{"compound": "ZnSiN2", "space_group": "P3m1", "system": "uniaxially strained by +0.75% along [11-20]", "method": "MACE-MPA-0 (machine-learned potential)", "strain energy [meV per atom]": 0.455, "tension-positive uniaxial stress [GPa]": 1.776}
{"compound": "2H-WSe2", "system": "biaxially strained by +0.75% in the (0001) plane", "method": "PET-OMat-S+D3(BJ) (machine-learned potential)", "strain energy [meV per atom]": 1.537, "average in-plane stress (σ_xx + σ_yy)/2 (tensile > 0) [GPa]": 1.619}
{"compound": "InGa5Sb6", "space_group": "P3m1", "system": "biaxially strained by -1% in the (10-10) plane", "method": "PET-OMat-S (machine-learned potential)", "strain energy [meV per atom]": 1.685, "average in-plane stress (σ_xx + σ_yy)/2 (tensile > 0) [GPa]": -0.881}
{"compound": "Al3AsSb2", "space_group": "I-4m2", "system": "+1.5% uniaxial strain along [001]", "method": "DFT-r2SCAN", "strain energy [meV per atom]": 1.256, "tension-positive uniaxial stress [GPa]": 1.003}
{"compound": "In5GaAs2Sb4", "space_group": "C2", "system": "under biaxial strain of +4.5% in the (001) plane, other dimensions fixed", "method": "DFT-PBEsol", "strain energy [meV per atom]": 39.47, "average in-plane stress (σ_xx + σ_yy)/2 (tensile > 0) [GPa]": 4.044}
{"compound": "2H-MoTe2", "system": "under uniaxial strain of -1.5% in the [1-100] direction, other dimensions fixed", "method": "rVV10", "strain energy [meV per atom]": 2.180, "tension-positive uniaxial stress [GPa]": -1.783}
{"compound": "MgCdPbZnSe4", "space_group": "I-4", "system": "+1% uniaxial strain along [110]", "method": "DFT-r2SCAN", "strain energy [meV per atom]": 0.095, "tension-positive uniaxial stress [GPa]": 0.105}
{"compound": "Na2PtSe2", "space_group": "Cmc21", "system": "uniaxially strained by -1.2% along [010]", "method": "DFT-PBEsol", "strain energy [meV per atom]": 0.369, "tension-positive uniaxial stress [GPa]": -0.451}